r2SCAN+rVV10 predicts that a surface Ga atom (bonded to 3 As, and to C of the adsorbate; 0.1 Å below the adsorbate-free surface's top heavy atom) beside reacted ZnEt2 (split into C2H5Zn (on As) and C2H5 (on Ga)) on bare, unpassivated (110) GaAs (θ = 0.74 nm⁻²) (remark: other products may be lower) has a min. Ga-As bond distance of 2.46 Å, a largest bond length d(Ga–As) of 2.60 Å and a surface–adsorbate Ga–C bond length of 1.98 Å.